First-principles data

Q: What does r²SCAN give for a neutral Si vacancy (site 5 of 7) in Si7Ge [Cm] (32-atom cell, Ge-rich) (remark: doubtful: the cell, or its vacuum, may be too small for this result)?
A: The E_form is 3.2 eV.

Task: estimate the r²SCAN result for the point defect v_N[0] in HfZr2CN2 [Immm] (relative to the pure elements, supercell of 30 atoms) (remark: doubtful: it includes the strain energy of another functional's geometry).
Answer: E_form 3.7 eV

Task: estimate the LDA result for the point defect Ag_Zr[0] in ZrAg intermetallic [R-3m] (supercell size: 32 atoms, chemical potential limit: Zr-rich) (remark: doubtful: it includes the strain energy of another functional's geometry).
Answer: E_form 0.0 eV

Q: What does PW91 give for the point defect Ni_Pd[0] in palladium nickel silicide PdNiSi [P31m] (relative to the pure elements, supercell of 27 atoms) (remark: doubtful: it includes the strain energy of another functional's geometry)?
A: The E_form is 0.0 eV.

Q: What does PBE+D3(BJ) give for the point defect v_S[0] (site 4 of 4) in SnSSe [P3m1] (relative to the pure elements, supercell of 36 atoms)?
A: The E_form is 1.5 eV.

Q: What does PET-OMat-S (machine-learned potential) give for the point defect v_Te[0] in BaPd2CTe [Pmm2] (relative to the pure elements, supercell of 30 atoms)?
A: The E_form is 0.5 eV.

Task: estimate the RPBE result for the point defect v_Ta[0] in TaSTe [I-4m2] (relative to the pure elements, supercell of 24 atoms) (remark: doubtful: it includes the strain energy of another functional's geometry).
Answer: E_form 1.9 eV

Q: What does r²SCAN give for a neutral Nb vacancy in TaNbC2 [Pmma] (32-atom cell, from the pure elements) (remark: doubtful: it includes the strain energy of another functional's geometry)?
A: The E_form is 4.9 eV.

Q: What does r²SCAN give for the point defect Ti_Cr[0] in titanium chromium carbide TiCrC2 [R-3m] (relative to the pure elements, supercell of 28 atoms) (remark: doubtful: it includes the strain energy of another functional's geometry)?
A: The E_form is -2.1 eV.

Q: What does PBE give for the point defect O_i[0] in A15 Ta3Sb (supercell size: 32 atoms, chemical potential limit: Sb-rich)?
A: The E_form is -1.9 eV.

Q: What does r²SCAN give for a neutral N vacancy (site 3 of 4) in Sn3N4 [P31c] (28-atom cell, N-rich) (remark: doubtful: it includes the strain energy of another functional's geometry)?
A: The E_form is 1.5 eV.

Q: What does r²SCAN+SOC give for a neutral Sn-on-Ti antisite in Pb2SnTiO6 [P4mm] (40-atom cell, from the pure elements) (remark: doubtful: it includes the strain energy of another functional's geometry)?
A: The E_form is 5.2 eV.

Q: What does LDA give for a neutral Ga interstitial in wurtzite GaN [P63mc] (under +0.75% of biaxial strain in the (0001) plane, 36-atom cell, N-rich) (remark: doubtful: it includes the strain energy of another functional's geometry)?
A: The E_form is 9.1 eV.

Q: What does PBE give for the point defect Cd_Te[0] in CdZnSeTe [P3m1] (relative to the pure elements, supercell of 36 atoms) (remark: doubtful)?
A: The E_form is 3.1 eV.

Q: What does rev-vdW-DF2 give for the point defect Sn_i[0] in SnPt2S3Se3 [P3m1] (relative to the pure elements, supercell of 36 atoms)?
A: The E_form is 0.9 eV.

Q: What does r²SCAN give for the point defect H_i[0] in stannic oxide [I-42d] (supercell size: 24 atoms, chemical potential limit: O-rich)?
A: The E_form is 0.3 eV.

Task: estimate the MACE-MPA-0 (machine-learned potential) result for the point defect v_Ga[0] in TbYGa4 intermetallic [P6/mmm] (relative to the pure elements, supercell of 24 atoms).
Answer: E_form 1.4 eV

Q: What does PBE give for the point defect v_C[0] in Ge7C [P-43m] (supercell size: 32 atoms, chemical potential limit: C-rich)?
A: The E_form is -0.5 eV.

Task: estimate the SevenNet-0 (machine-learned potential) result for the point defect v_Sb[0] in titanium diantimonide [I4/mcm] (supercell size: 24 atoms, chemical potential limit: Ti-rich).
Answer: E_form 0.5 eV

Task: estimate the LDA result for the point defect v_Zr[0] (site 3 of 3) in Zr5CN4 [R-3m] (relative to the pure elements, supercell of 30 atoms) (remark: doubtful: it includes the strain energy of another functional's geometry).
Answer: E_form 6.3 eV

Q: What does PBE give for the point defect v_Ge[0] (site 2 of 7) in lead germanide PbGe7 [P3m1] (supercell size: 32 atoms, chemical potential limit: Pb-rich) (remark: doubtful: it includes the strain energy of another functional's geometry)?
A: The E_form is 1.3 eV.

Q: What does r²SCAN give for the point defect v_Ga[0] (next to 4 P) in Ga3P2As [P3m1] (relative to the pure elements, supercell of 24 atoms)?
A: The E_form is 4.5 eV.

Q: What does PBE give for a neutral S-on-Sn antisite (next to 4 S and 2 Se) in a sheet of Sn2SeS3 (36-atom cell, from the pure elements)?
A: The E_form is 2.7 eV.

Task: estimate the PBEsol result for the point defect v_Cs[0] in Cs2FCl [R-3m] (biaxially strained by -1.2% in the (0001) plane (ordered-cell indices), supercell of 28 atoms, chemical potentials of the pure elements).
Answer: E_form 5.0 eV